monoclinic HfO₂ (P2₁/c, No. 14), complex of tin on the hafnium site and tungsten on the hafnium site, charge -2, spin 1, about C1 symmetry, nucleus: Hf with 7 O at 2.04 to 2.24 Å, 3.39 Å from the atom with the most spin by PBEsol on HSE06 geometries -> atomic spin population (Voronoi partitioning) 0.012 electrons